DFT results

[PBEsol on HSE06 geometries] β-N4Si3, Zn atom occupying a Si lattice site, charge 0, spin 1, about Cs symmetry, nucleus: N with 2 Si at 1.73 Å and 1 Zn at 1.99 Å, 3.05 Å from the atom with the most spin: ¹⁴N isotropic hyperfine coupling constant = 4.87 MHz, axial part b of the ¹⁴N hyperfine interaction (A∥ = a_iso + 2b) = 9.49 MHz, C_Q(¹⁴N) = 1.65 MHz, Voronoi spin population of the atom = 0.398 electrons